First-principles data

A neutral yttrium-site vacancy (site 2 of 2) in Y3GeTe2 (#71) (30-atom cell, from the pure elements) was studied in MACE-MPA-0 (machine-learned potential), where its E_form equals 2.31 eV. A neutral Pt vacancy (4-fold site) in LaPt2AlSi (P4/nmm) (40-atom cell, from the pure elements) was studied in DFT (PBEsol), where its E_form equals 1.96 eV.